Calculated properties

[r2SCAN] MgZn2-type TbRe2: absorption cross section per particle volume (C_abs/V) for a small sphere immersed in water, 400 to 700 nm = 12 μm²/μm³, absorption cross section per particle volume (C_abs/V) for a small sphere immersed in water, 700 to 1350 nm = 3.3 μm²/μm³
[r2SCAN+U] Rb2Co(SeO4)2·6H2O Tutton's salt: B/G = 2.85, longitudinal sound velocity = 3.65 km s⁻¹, transverse sound velocity = 1.78 km s⁻¹, average sound speed v_avg = 2.00 km s⁻¹, θ_D = 263 K, minimum lattice thermal conductivity κ_min = 0.78 W/(m·K)
[r2SCAN] cubic HfFeRhGa (space group F-43m, No. 216): heat of formation = -0.55 eV/atom
[r2SCAN] trigonal Hf2Ni3AgAl2 (space group P3m1, No. 156): nearest-neighbour Ni–Al distance = 2.42 Å, nearest-neighbour Hf–Ni distance = 2.56 Å, nearest-neighbour Ag–Al distance = 2.61 Å
[r2SCAN+U] orthorhombic Ag2PuO4 (space group Cmmm, No. 65): heat of formation = -1.55 eV/atom
[HSE06] monoclinic Ba2NpNbO6 (space group C2/m, No. 12): calculated band gap E_g = 0.81 eV
[r2SCAN+rVV10] tetragonal CePaSe4 (space group P4/mmm, No. 123): density of states at the Fermi energy including spin-orbit interaction = 0.62 per eV per atom
[r2SCAN] antiperovskite Ce3InC: real part of the dielectric function at 633 nm = 0.52, imaginary part of the dielectric function at 633 nm = 18
[r2SCAN+rVV10] triclinic MgGaAlTeSe3 (space group P1, No. 1): electron effective mass m_n* (density of states) = 0.31 m_e, N_C (300 K) = 4.3e+18 cm⁻³, energy separation to the next conduction band = 0.49 eV, hole eff. mass = 1.3 m_e, density of states effective mass of holes = 3.2 m_e, valence band effective density of states N_v at 300 K = 1.4e+20 cm⁻³
[r2SCAN] orthorhombic Ta3SiC (space group Cmcm, No. 63): real part of the dielectric function at 633 nm = 0.09, imaginary part of the dielectric function at 633 nm = 21
[r2SCAN shifted to the HSE06 gap] Ta2Pd3Se8 (space group Pbam): refractive index for 589 nm light polarised parallel to the a-axis = 4.05, n_b(589 nm) = 3.48, RI at 589 nm (along c) = 4.33
[r2SCAN] filled skutterudite BaRu4P12: 11 component of the elastic stiffness tensor in Voigt notation = 291 GPa, 12 component of the elastic stiffness tensor in Voigt notation = 99.9 GPa, 44 component of the elastic stiffness tensor in Voigt notation = 111 GPa
[r2SCAN] orthorhombic Cu2Au5Si (space group Cmcm, No. 63): density of states at the Fermi energy including spin-orbit interaction = 0.25 per eV per atom
[r2SCAN] orthorhombic NiGe2 (space group Cmce, No. 64): 11 component of the elastic stiffness tensor in Voigt notation = 211 GPa, 12 component of the elastic stiffness tensor in Voigt notation = 70.3 GPa, 13 component of the elastic stiffness tensor in Voigt notation = 70.1 GPa, 22 component of the elastic stiffness tensor in Voigt notation = 231 GPa, 23 component of the elastic stiffness tensor in Voigt notation = 82.5 GPa, 33 component of the elastic stiffness tensor in Voigt notation = 234 GPa
[r2SCAN] Sc3HfGeSi7 (space group Pmm2): average imaginary part of the interband relative permittivity (800–2500 nm) = 30
[r2SCAN] Ca3Zn2Si4 (space group C2/m): V_zz(Zn) = 8.28 ×10²¹ V/m², zinc electric field gradient (EFG) asymmetry parameter = 0.18, magnitude of the Zn quadrupole coupling constant = 24.4 MHz, highest pure quadrupole resonance frequency of zinc = 7.28 MHz
[r2SCAN] hexagonal Sc2Fe3Cu (space group P6_3/mmc, No. 194): unscreened Drude plasma energy = 3.25 eV, minimum Drude plasma frequency over polarization directions = 3.16 eV, ħω of the lowest plasmon = 14.03 eV, localized surface plasmon resonance quality factor −ε_1/ε_2 at 633 nm = 0.14, solar absorptivity of the opaque material = 39 %, daylight transmittance of a 10 nm film = 25 %
[r2SCAN] orthorhombic La2Pd5Si3 (space group Cmc2_1, No. 36): mean atomic volume = 19.1 Å³ per atom
[r2SCAN with spin–orbit coupling] tetragonal Ni4Rh5 (space group I4/mmm, No. 139): anisotropy constant K = -0.89 MJ/m³, magnetic anisotropy ΔE = -0.070 meV per magnetic atom, magnetization due to electron spin = 0.77 T
[r2SCAN] monoclinic Sr3Ag3Al (space group C2/m, No. 12): ρλ product along the least favorable axis = 44.9 ×10⁻¹⁶ Ω m²
[r2SCAN+rVV10] C8H10K2N2Zn (space group C2/c): 46 component of the elastic stiffness tensor in Voigt notation = 1.2 GPa
[r2SCAN] tetragonal La2Ir4AsP3 (space group P-4m2, No. 115): As 4s PDOS per atom integrated over occupied states = 1.5, centre of gravity of the occupied As 4s states with respect to the Fermi energy = -12.30 eV, As 4p PDOS per atom integrated over occupied states = 3.4, centre of gravity of the occupied As 4p states with respect to the Fermi energy = -4.99 eV, P 3p PDOS per atom integrated over occupied states = 3.5, centre of gravity of the occupied P 3p states with respect to the Fermi energy = -5.11 eV
[r2SCAN+U] CuCm2O4 (space group I4/mmm): nearest-neighbour Cu–O distance = 1.96 Å, Cm–O nearest-neighbor distance = 2.32 Å
[r2SCAN] hexagonal Sc2ZnAl3 (space group P6_3/mmc, No. 194): nearest-neighbour spacing d(Al–Al) = 2.62 Å, nearest-neighbour Zn–Al distance = 2.65 Å, nearest-neighbour spacing d(Sc–Sc) = 3.08 Å